compound & symmetry & functional & formation energy of a 5 nm nanoparticle (slabs relaxed with an MLIP only) [eV atom⁻¹] \\
\hline
kieserite-type MgSeO₄·H₂O & C2/c & r²SCAN+rVV10, with faces that PET-OMat relaxed and DFT didn't & -1.426 \\